Simulation summary

formula; space group; case; theory; result
TlSbF6; C2/m; -; PBEsol; volume 19 Å³/atom
BaCa3Pd; #194; (10-10) surface plane, film thickness 7.0 Å; optB88-vdW; work function 2.6 eV
Y2GaSi2; #71; -; PET-OMAD-S (machine-learned potential); volume 20 Å³/atom
CsCl-type TiRu; -; Cu replacing Ti (Cu(Ti)), x_Cu = 6.25%; r2SCAN-L; density of states within about 0.4 eV of the Fermi level 0.371 states/eV per atom